DFT results

According to HSE06+D3, tetragonal CaSb2F12 in #115 has an atomic volume of 16.3 Å³/atom.